First-principles data

[DFT-PBEsol] MgFe4Rh5 (P4/mmm): magnetic moment = 1.73 μB/atom
[DFT-PBEsol] BaI4(100) (P-1), 17.2 Å film: electron affinity = 4.32 eV
[DFT-PBEsol] Sc2Ge (P4/nmm), tin substituting for germanium, 1 in 8: substitution energy = 0.44 eV
[DFT-PBEsol] Y2Ru3Cu (R-3m), neutral copper antisite on the ruthenium site, 24-atom cell, from the pure elements: formation energy = -0.09 eV
[DFT (r2SCAN)] ilmenite-type CaSnO3, molybdenum substituting for tin, 1 in 6 (remark: doubtful): largest spin moment on one atom = 1.246 μB
[DFT (r2SCAN)] CoAuAgSn2(11-20) (P3m1), 4.3 Å film (remark: doubtful): spin polarisation near the Fermi level = -10.67 %
[DFT (r2SCAN)] SrLa2P (R3m): lattice constant a = 4.175 Å, lattice constant c = 32.03 Å, density = 4.084 g/cm³, mean distance to the nearest neighbour = 3.225 Å, shortest distance between two atoms = 2.904 Å
[hybrid DFT (HSE06)] Hf2MoZn2 (Cmmm), (100) surface, 7.3 Å film (remark: doubtful: it includes the strain energy of another functional's geometry): surface energy = 1.93 J/m2
[DFT-PBEsol] Ba2TiMnSe6, (10-10) thin film, about 12 Å thick, with Te for the outermost Se: density of states within about 0.2 eV of the Fermi level = 0.355 states/eV per atom, spin polarisation near the Fermi level = 10.25 %, largest spin moment on one atom = 2.689 μB
[hybrid DFT (HSE06)] Sr3Ga2Sn3 (P21/m): theoretical gap between filled and empty levels = 0.000 eV
[PBEsol+SOC] Cr2Ag2SbS6 (C2/m): largest spin moment on one atom = 2.672 μB, largest orbital moment on one atom, in size = 0.027 μB
[optB86b-vdW] Y2Nb2C3(110) (C2/m), 9.7 Å film (remark: doubtful: it includes the strain energy of another functional's geometry): surface energy = 2.26 J/m2